Simulation summary

DFT (r2SCAN) predicts that triclinic Cd$_{5}$S$_{2}$Se$_{2}$Te (space group P1, No. 1) has a V/N of 23.3 Å³/atom.

r2SCAN0 gives Ba3MoO6 (space group C2/m) a calculated band gap E$_{g}$ of 4.29 eV.

DFT (r2SCAN) predicts that monoclinic Sr$_{2}$SnIrO$_{6}$ (space group C2/m, No. 12) has a net magnetization of 0.10 Bohr magnetons per atom.

hybrid DFT (HSE06) gives orthorhombic KLaHf$_{2}$O$_{6}$ (space group Amm2, No. 38) a calculated band gap E$_{g}$ of 5.10 eV.

DFT (PBEsol) gives orthorhombic Zr$_{3}$VO (space group Cmcm, No. 63) (AFM stacking of FM (001) layers) a V/N of 16.5 Å³/atom.

DFT (r2SCAN) gives tetragonal HfTiZn$_{4}$Al$_{6}$ (space group I$\bar{4}$2m, No. 121) a V/N of 16.8 Å³/atom.

DFT (LDA) gives ZrFeCo4 (space group F-43m) a V/N of 11.8 Å³/atom.

DFT (PBEsol) predicts that cubic Sr$_{3}$WO$_{6}$ (space group Fm$\bar{3}$m, No. 225) (external pressure of 3 GPa) has a V/N of 14.9 Å³/atom.

optB88-vdW predicts that monoclinic C$_{5}$H$_{8}$F$_{4}$N$_{2}$O (space group C2/c, No. 15) (external pressure of 0.5 GPa) has a calculated band gap E$_{g}$ of 4.32 eV.

revTPSS gives trigonal VZrS$_{2}$Se$_{2}$ (space group P$\bar{3}$m1, No. 164) a largest local spin magnetic moment μ$_{spin}$ of 1.186 Bohr magnetons.

hybrid DFT (HSE06) predicts that monoclinic ZrSn$_{2}$S$_{4}$Se$_{2}$ (space group C2/m, No. 12) has a calculated band gap E$_{g}$ of 1.16 eV.

MACE-MPA-0 (machine-learned potential) gives trigonal Y$_{2}$AsSb (space group P3m1, No. 156) (external pressure of 6 GPa) a V/N of 25.7 Å³/atom.